DFT results

Within r2SCAN, the (110) surface of NbV5W4 [P4/mmm, No. 123] (film thickness 8.6 Å) is found to have a WF of 4.79 eV.
Within HSEsol, the (110) surface of Mo4Rh5Zn [P4/mmm] (5.8 Å film) is found to have a WF of 4.64 eV.
The (11-20) surface of In3GaTe4 [R-3m, No. 166] (film thickness 10.7 Å) was studied in r2SCAN, where its WF equals 4.42 eV.
The (010) surface of NiAgSe3 [C2/m, No. 12] (film thickness 11.6 Å) was studied in LDA, where its WF equals 5.23 eV.
Within r2SCAN, the (110) surface of Ta8Au [I4/mmm] (6.8 Å film) is found to have a WF of 4.74 eV.
The (11-20) surface of HfCu2 [P6/mmm, No. 191] (film thickness 8.4 Å) was studied in PBEsol, where its WF equals 4.33 eV.
The (100) surface of Ru4NiSi5 [C2/m, No. 12] (film thickness 5.9 Å) was studied in HISS, where its WF equals 4.81 eV.
Within r2SCAN, the (101) surface of WPt5Zn4 [P4/mmm, No. 123] (film thickness 5.5 Å) is found to have a WF of 4.86 eV.
Within LDA, a sheet of Ti2PS2 [R-3m, No. 166] (1-layer) is found to have a WF of 5.82 eV.
The (110) surface of ScPtPdIn [F-43m, No. 216] (film thickness 4.6 Å) was studied in r2SCAN, where its WF equals 3.89 eV.
The (110) surface of Zr2Co2Sn [Cmmm, No. 65] (film thickness 3.7 Å) was studied in LDA, where its WF equals 3.59 eV.
The (100) surface of Co2Pt [C2/m] (15.4 Å film) was studied in HSE06, where its WF equals 4.49 eV.